Within r²SCAN, TlCuFe2Se2S2 (Ccc2) is found to have a bulk modulus of 23 GPa.
Within r²SCAN, Ba2Sb2Te5 (No. 14) is found to have a bulk modulus of 18 GPa.
Within r²SCAN, BaCaBe4P4 (barium calcium beryllium phosphide) (No. 65) is found to have a bulk modulus of 73 GPa.
Within r²SCAN, Cm6NiAs2 (No. 189) is found to have a bulk modulus of 65 GPa.